[r2SCAN+rVV10] orthorhombic TlBr: bulk modulus = 22 GPa [measured: TlBr (Pm-3m): bulk modulus 22.5 GPa (single crystal, 293 K, from single-crystal elastic constants)]
[DFT-PBEsol] tetragonal Ir₄Ga (No. 139): bulk modulus = 318 GPa
[DFT-r2SCAN] Tb6Zr6N11 (P-31m): bulk modulus = 193 GPa
[r2SCAN+U] triclinic Cs₁₆Li₁₆Co₇O₂₈(SO₄) (No. 1): bulk modulus = 39 GPa
[r2SCAN+rVV10] rhombohedral PbSb₂(PO₄)₂(P₂O₇)₂ (No. 148): bulk modulus = 58 GPa
[DFT-r2SCAN] Cs2TeBrClF4 (C2/c): bulk modulus = 10 GPa
[DFT-r2SCAN] Ni3Pt13Cu2 (P31m): bulk modulus = 242 GPa
[DFT-r2SCAN] cubic Lu₆Zr₂₆C₃₁ (No. 221): bulk modulus = 206 GPa
[DFT-r2SCAN] monoclinic GdBiO₃ (No. 11): bulk modulus = 70 GPa
[DFT-r2SCAN] hexagonal CsZr₉Se₁₂ (No. 189): bulk modulus = 39 GPa
[DFT-r2SCAN] orthorhombic AcTeBr (No. 62): bulk modulus = 28 GPa
[DFT-r2SCAN] ZnB2O4 (R-3): bulk modulus = 236 GPa
[r2SCAN+rVV10] MgZrSb (P4/nmm): bulk modulus = 77 GPa
[DFT-r2SCAN] orthorhombic Co₃Ni₄ZnGa₄ (No. 51): bulk modulus = 173 GPa
[r2SCAN+U] monoclinic TaMoO₅ (No. 12): bulk modulus = 161 GPa
[DFT-PBEsol] rhombohedral TmLu₃Al₈ (No. 160): bulk modulus = 89 GPa
[r2SCAN+rVV10] CsNb3Sn5 (P6/mmm): bulk modulus = 84 GPa
[r2SCAN+rVV10] triclinic EuZnIn₁₂Se₇S₇ (No. 1): bulk modulus = 28 GPa
[r2SCAN+rVV10] tetragonal ScGeSe (No. 129): bulk modulus = 87 GPa
[DFT-r2SCAN] cubic Li₅AlF₈ (No. 212): bulk modulus = 63 GPa
[DFT-r2SCAN] rhombohedral TiW₂Co₉ (No. 166): bulk modulus = 268 GPa
[r2SCAN+U] monoclinic Cu₃TiO₄ (No. 10): bulk modulus = 145 GPa
[DFT-r2SCAN] tetragonal DyRh₂B₂ (No. 139): bulk modulus = 128 GPa
[DFT-r2SCAN] hexagonal KZr₂O₂N (No. 194): bulk modulus = 144 GPa
[DFT-r2SCAN] monoclinic Na₃YBr₆ (No. 14): bulk modulus = 19 GPa
[DFT-r2SCAN] orthorhombic Cr₂MnC₂ (No. 62): bulk modulus = 223 GPa
[DFT-r2SCAN] orthorhombic NbRuB (No. 51): bulk modulus = 288 GPa
[r2SCAN+rVV10] rhombohedral Ga₃GeTe₂ (No. 160): bulk modulus = 34 GPa
[DFT-r2SCAN] orthorhombic IrSn₃ (No. 64): bulk modulus = 99 GPa
[DFT-r2SCAN] Ta3S2 (Aem2): bulk modulus = 129 GPa
[DFT-r2SCAN] HfNb3O6 (R-3): bulk modulus = 152 GPa
[DFT-r2SCAN] Hf9C4N6 (P-1): bulk modulus = 241 GPa